Calculated properties

Task: estimate the DFT-HSE06 result for a randomly mixed alloy of AgIn0.75Ga0.25Te2 (space group #122).
Answer: theoretical electronic band gap 1.03 eV

Q: What does DFT-HSE06 give for a random alloy of Hf0.5Zr0.5O2 (space group Pbca)?
A: The theoretical electronic band gap is 5.58 eV.

Task: estimate the DFT-r2SCAN result for Ba3Ga4O9 (space group #2).
Answer: theoretical electronic band gap 3.62 eV

Task: estimate the DFT-HSE06 result for a randomly mixed alloy of Hg0.25Mn0.75Se (space group #216).
Answer: theoretical electronic band gap 1.98 eV